Computed values

Q: What does DFT (r2SCAN) give for trigonal intermetallic Fe2Sn (space group P-3m1) (spins ferromagnetic)?
A: The net magnetic moment is 1.5 μB per atom.

Task: estimate the DFT (r2SCAN) result for rhombohedral gold tantalum bromide AuTaBr6 (space group R-3) (at 2 GPa).
Answer: mean electron effective mass 0.85 electron masses